We ran r2SCAN meta-GGA on a Ga atom (bonded to 4 O; 2.89 Å from the defect) at an O vacancy (charge +2; the missing O was bonded to 1 In, 1 Ga and 1 Zn; nearest metals In at 2.6 Å, Zn at 2.7 Å, Zn at 2.8 Å, Ga at 2.9 Å and In at 3.1 Å) in amorphous InGaZnO4 (cooled at 270 K/ps) (remark: such values missed their lab check; a learned potential made the glass; includes a lasting rearrangement of the glass) and found that its NQCC C_Q for Ga-71 is 17.7 MHz and its EFG asymmetry parameter η is 0.56.